Calculated properties

monoclinic CH7N7O4 [Pc, no. 7], (001)-plane biaxial strain: -1%
functional: HISS
remark: doubtful
hole mass (harmonic mean over directions): 3.792 m_e

Rb2AgRhCl6 [Fm-3m]
functional: SCAN
hole mass (harmonic mean over directions): 2.784 m_e

monoclinic Al2Se3S2 [Cm, no. 8], uniaxial strain ε = +2% along [010]
functional: DFT-PBEsol
hole mass (harmonic mean over directions): 1.167 m_e
energy relative to the unstrained cell: 2.604 meV/atom
uniaxial stress, positive in tension: 2.030 GPa

rocksaline MgMoN2
functional: GLLB-SC
hole mass (harmonic mean over directions): 0.450 m_e

monoclinic CaSeF [C2/m, no. 12]
functional: DFT-PBEsol
hole mass (harmonic mean over directions): 2.374 m_e

tetragonal ordered CdS0.5Se0.25Te0.25 [P-4m2, no. 115]
functional: DFT-PBEsol
hole mass (harmonic mean over directions): 0.173 m_e
shear modulus (Hill average): 15.85 GPa
Young's modulus (Hill average): 43.30 GPa
elastic constant C11: 82.38 GPa
elastic constant C12: 33.39 GPa

rhombohedral Ge5Si2 [R3m, no. 160], P = 3 GPa
functional: DFT-PBEsol
hole mass (harmonic mean over directions): 0.102 m_e

tetragonal digallium trisulfide (Ga2S3) [I41md, no. 109], uniaxial strain ε = +2% along [001]
functional: PBEsol+D3
hole mass (harmonic mean over directions): 0.678 m_e

monoclinic Cu2MnSiS3Se [Cm, no. 8]
functional: DFT-r2SCAN
hole mass (harmonic mean over directions): 0.525 m_e
shear modulus (Hill average): 28.76 GPa
Young's modulus (Hill average): 76.94 GPa
largest spin moment on one atom: 4.345 μB
Poisson's ratio (Hill average): 0.338
longitudinal speed of sound in a polycrystal: 5.297 km/s

Pb5HgS6 [C2/m], +1.6% biaxial strain in the (001) plane
functional: DFT-HSE06
remark: doubtful
hole mass (harmonic mean over directions): 0.450 m_e

orthorhombic C2N2S2Se [Pnma, no. 62]
functional: r2SCAN+D4
hole mass (harmonic mean over directions): 2.310 m_e

orthorhombic PbH3BrClF [Pnma, no. 62]
functional: r2SCAN+D3(BJ)
hole mass (harmonic mean over directions): 2.686 m_e

orthorhombic mercury monoxide, uniaxial strain ε = -2.4% along [010]
functional: MS1
hole mass (harmonic mean over directions): 1.230 m_e
median energy of the optical transitions: 5.446 eV

rhombohedral potassium copper phosphide K5CuP2 [R-3m, no. 166]
functional: DFT-r2SCAN
remark: doubtful
hole mass (harmonic mean over directions): 2.789 m_e

kyanite (Al2SiO5) [P-1, no. 2], (001)-plane biaxial strain: +2%
functional: DFT-r2SCAN
remark: doubtful: a label or description may not fit the structure that was computed
hole mass (harmonic mean over directions): 2.752 m_e
energy relative to the unstrained cell: 8.203 meV/atom
mean in-plane stress, positive in tension: 7.286 GPa

rhombohedral Be2Zn3SSe4 [R3m, no. 160]
functional: DFT-r2SCAN
hole mass (harmonic mean over directions): 0.389 m_e

2H-aluminium nitride, sheared by +4.5% between the [1-100] and [11-20] axes
functional: HSEsol
remark: doubtful: the result may have an error that comes from the set-up or the analysis
hole mass (harmonic mean over directions): 0.689 m_e

C6H4Br2O2S [Pc], -1% biaxial strain in the (001) plane
functional: r2SCAN+D3(BJ)-ATM
hole mass (harmonic mean over directions): 4.377 m_e
energy relative to the unstrained cell: 0.161 meV/atom
mean in-plane stress, positive in tension: -0.196 GPa

tetragonal MgCdSnPbS4 [I-4, no. 82]
functional: DFT (LDA)
hole mass (harmonic mean over directions): 0.688 m_e

monoclinic magnesium cadmium telluride MgCd2Te3 [C2, no. 5], sheared by +3% between the [100] and [010] axes
functional: TASK
hole mass (harmonic mean over directions): 0.428 m_e

tetragonal perovskite strontium zirconium trioxide, P = 3 GPa
functional: DFT-r2SCAN
hole mass (harmonic mean over directions): 2.530 m_e

CdBi2S4 [R-3m], +1.5% uniaxial strain along [1-100], other dimensions held
functional: rev-vdW-DF2
hole mass (harmonic mean over directions): 1.076 m_e
energy relative to the unstrained cell: 1.344 meV/atom
uniaxial stress, positive in tension: 1.315 GPa

TiPtSn2S8 [P2/m]
functional: BEEF-vdW
hole mass (harmonic mean over directions): 0.898 m_e

tetragonal beryllium osmium silicide BeOsSi [I4mm, no. 107]
functional: DFT-PBEsol
hole mass (harmonic mean over directions): 0.310 m_e
shear modulus (Hill average): 202.2 GPa
Young's modulus (Hill average): 480.8 GPa
elastic constant C11: 483.9 GPa
elastic constant C12: 139.8 GPa

GaS [R-3m], +2% biaxial strain in the (10-10) plane
functional: vdW-DF
hole mass (harmonic mean over directions): 0.594 m_e

C5FeO5 [C2/c]
functional: HSE06+D3
remark: doubtful
hole mass (harmonic mean over directions): 6.828 m_e

triclinic C12H12N2O2 [P-1, no. 2], P = 3 GPa
functional: rVV10
remark: doubtful
hole mass (harmonic mean over directions): 2.790 m_e

rhombohedral Pb2Hg3SSe4 [R3m, no. 160]
functional: DFT (LDA)
hole mass (harmonic mean over directions): 0.612 m_e

monoclinic calcium gallium oxide CaGa4O7 [C2/c, no. 15], uniaxial strain ε = +0.8% along [100]
functional: DFT-PBEsol
remark: doubtful
hole mass (harmonic mean over directions): 1.672 m_e

Rh2O3(II)-type diindium trioxide, sheared by +3.6% between the [001] and [010] axes
functional: DFT (LDA)
remark: doubtful
hole mass (harmonic mean over directions): 2.010 m_e

Be2Cd3SSe4 [I-4m2], -1.5% biaxial strain in the (001) plane
functional: DFT-r2SCAN
hole mass (harmonic mean over directions): 0.347 m_e
energy relative to the unstrained cell: 2.695 meV/atom
mean in-plane stress, positive in tension: -1.153 GPa

orthorhombic CH4N2Se [P21212, no. 18], P = 3 GPa
functional: rVV10
hole mass (harmonic mean over directions): 0.880 m_e